TM run on Ca2Cu4ZnGe3 (P-4m2) finished: average DOS within approximately ±0.4 eV of the Fermi level = 0.408 states/eV per atom
r2SCAN run on MoAl5 (C2/c), Pb_Mo center, 1 in 6 finished: average DOS within approximately ±0.4 eV of the Fermi level = 0.349 states/eV per atom
HSE06 run on MgLaAg (P31m) finished: average DOS within approximately ±0.4 eV of the Fermi level = 0.761 states/eV per atom
PBEsol run on TaW3Mo2 (P4/mmm), Fe_W center (next to 4 Mo and 4 W), 1 in 12 finished: average DOS within approximately ±0.4 eV of the Fermi level = 0.541 states/eV per atom, electron spin polarization in an energy window around EF = 10.53 %, net spin magnetization integrated over the cell = 1.984 μB, largest single-site spin moment (m_max) = 2.055 μB
MS-PBEl run on Hf5Co2Au (I4/mcm), Ga_Au center, 1 in 4 finished: average DOS within approximately ±0.4 eV of the Fermi level = 0.968 states/eV per atom
PBEsol run on L12 Pt3In, Au_Pt center, 1 in 24 finished: average DOS within approximately ±0.4 eV of the Fermi level = 0.667 states/eV per atom
r2SCAN+rVV10 run on Hf2FeCu (Fm-3m), neutral V_Cu center, 32-atom cell finished: average DOS within approximately ±0.4 eV of the Fermi level = 0.694 states/eV per atom, electron spin polarization in an energy window around EF = -6.39 %, net spin magnetization integrated over the cell = 2.115 μB, largest single-site spin moment (m_max) = 1.624 μB
r2SCAN run on Ti5P3 (P63/mcm), V substituting for Ti (5-fold site), 1 in 20 finished: average DOS within approximately ±0.4 eV of the Fermi level = 0.784 states/eV per atom
PBEsol run on La2Pd5Zn2 (P4/mmm), neutral Zn_i center, 36-atom cell finished: average DOS within approximately ±0.4 eV of the Fermi level = 0.398 states/eV per atom
PBEsol run on Sc2Pd2Pb (P4/mbm) finished: average DOS within approximately ±0.4 eV of the Fermi level = 0.511 states/eV per atom, arithmetic mean of the Voigt and Reuss shear moduli = 37.82 GPa, Young's modulus (Voigt–Reuss–Hill average) = 101.4 GPa, single-crystal elastic constant C11 = 162.1 GPa, single-crystal elastic constant C12 = 85.80 GPa, single-crystal elastic constant C13 = 79.14 GPa
SCAN+rVV10 run on NbMoS2Se2 (Imm2), N substituting for S (next to 3 Nb), 1 in 8 finished: average DOS within approximately ±0.4 eV of the Fermi level = 0.270 states/eV per atom
WC run on Cu8LiZn5 (C2/m) finished: average DOS within approximately ±0.4 eV of the Fermi level = 0.265 states/eV per atom